Calculations on Pt in place of Ti at the interface of C54-TiSi2(111) on Si(001) (1.12×10¹⁴ per cm²) with r2SCAN meta-GGA (remark: another sort of site lies lower; an idealized interface; this method failed its lab check) yield a segregation energy (from the interior of C54-TiSi2) of -1.63 eV and a shift of the electron barrier (doped less clean) of 0.15 eV. With r2SCAN with HSE06 band edges, we obtain for Tb/CdSe(0001) (remark: this method failed a lab check: a barrier's change between two contacts on one III–V crystal; this method failed a lab check: a barrier's change between two nitrides or other such compounds on Si or Ge; 4f levels left out) an electron barrier of -0.55 eV and a hole barrier of 1.96 eV. With r2SCAN+rVV10 with HSE06 band edges, we obtain for Al(111) on top of MgO(001) an electron barrier of 2.64 eV. Calculations on a film of R-3m CsICl2(10-11) on P4_2/mnm SnO2(100) with r2SCAN+rVV10 with HSE06 band edges yield a valence offset (film less substrate) of 1.92 eV and a conduction offset (film less substrate) of 2.27 eV. Calculations on CoSi2(111) contact to Si(111) in the type-A epitaxial orientation, with bismuth substituted for silicon at the interface (0.65·10¹⁴ at./cm²) with r2SCAN meta-GGA (remark: an idealized interface; this method failed its lab check) yield a shift of the electron barrier (doped less clean) of -0.04 eV. With HSE06 + spin-orbit coupling, we obtain for Si0.09375Ge0.90625/AlAs on Ge(110) (remark: this method failed a lab check: barrier for electrons) an electron barrier from the first layer into the second of 0.003 eV. With HSE06 with r2SCAN's spin-orbit shift, we obtain for MoSTe on WSe2 a calculated lower sheet's gap of 1.720 eV and a calculated upper sheet's gap of 1.490 eV. With r2SCAN+rVV10 with HSE06 band edges, we obtain for a film of F-43m GaP(110) on Pna2_1 MgGeN2(010) a valence offset (film less substrate) of 1.58 eV and a conduction offset (film less substrate) of -0.37 eV. Calculations on a film of P6_3/mmc GaSe(0001) on P4_2/mnm SnO2(100) with r2SCAN+rVV10 with HSE06 band edges yield a valence offset (film less substrate) of 3.05 eV and a conduction offset (film less substrate) of 1.99 eV. With r2SCAN+rVV10 with HSE06 band edges, we obtain for a film of P4_2/mnm SnO2(101) on Cmc2_1 Mg2PN3(100) a valence offset (film less substrate) of -1.11 eV and a conduction offset (film less substrate) of -3.41 eV. Calculations on NiAl(110) on N-ended TaN(0001) (tungsten carbide structure) with r2SCAN+rVV10 yield a work of separation of 3.74 J/m², a work of adhesion (at most twice the metal's surface energy) of 3.74 J/m², a contact angle of 29 degrees and a spacing of 1.49 Å. Calculations on P6_3/mcm Y5Ge3(10-10) on Pmc2_1 AlInN2(110) [wurtzite (10-10)] with r2SCAN+rVV10 with HSE06 band edges (remark: this method failed a lab check: a barrier's change between two metals on one substrate) yield an electron barrier of 0.04 eV and a hole barrier of 2.48 eV. Calculations on Ni3Si on ZnTe(001) with r2SCAN meta-GGA yield an interface energy of 1.61 J/m². Calculations on I-42d ZnSnAs2(100)/P2_1/m HfSe3(101) with r2SCAN+rVV10 yield a work of separation of 0.72 J/m², a shortest distance across of 2.40 Å and an interface dipole of -0.33 eV. Calculations on a Sr0.5Pb0.5HfO3/Ca0.5Pb0.5ZrO3 heterostructure, coherently strained to (001)-oriented KTaO3 with a dielectric-dependent hybrid + spin-orbit coupling yield a hole barrier from the first layer into the second of -0.371 eV, a calculated first layer's gap of 3.877 eV and a calculated second layer's gap of 4.301 eV. Calculations on I-42d MgGeP2(101)/F-43m AlAs(110) with r2SCAN+rVV10 yield a work of separation of 0.90 J/m², a shortest distance across of 2.36 Å and an interface dipole of -0.57 eV.